Computed values

PET-OMAD-S (machine-learned potential) predicts that W2ZrMoC4 in P2/m (remark: without LO-TO splitting) has a highest zone-center phonon of 729 cm⁻¹.
PET-OMAD-S (machine-learned potential) predicts that Mg2AgAlTe4 in I-42m (remark: without LO-TO splitting) has a highest zone-center phonon of 302 cm⁻¹.
HSE06 hybrid DFT predicts that Mg2SrP2 in I4/mmm (at the lattice parameters of BaMg2P2) has a mean distance to the nearest neighbour of 2.778 Å and a mean distance from the Sr site to its 20 nearest neighbours of 3.830 Å.
r2SCAN meta-GGA gives Hg3TeSe2 in Cmc21 (uniaxial strain ∥ [001]: -1%) a lattice constant a of 13.44 Å, a lattice constant b of 7.747 Å, a lattice constant c of 7.254 Å, a density of 7.803 g/cm³, a mean distance to the nearest neighbour of 2.710 Å and a shortest distance from Se to its first shell of neighbours of 2.685 Å.
HSE06 hybrid DFT gives ZnIn4Sb4S in R3m a calculated smallest direct gap of 0.242 eV.
r2SCAN meta-GGA predicts that AlV4B5 in Amm2 (under 4.5 GPa) has a longest distance from V to its first shell of neighbours of 2.362 Å and a change in volume of -1.944 %.
HSE06 hybrid DFT gives SnCdPbTe3 in P3m1 (+2.4% biaxial strain parallel to (0001)) a calculated band gap of 0.5 eV.
GGA-PBEsol gives Sn2IrNiSr in P4/nmm a formation energy of -0.5 eV per atom.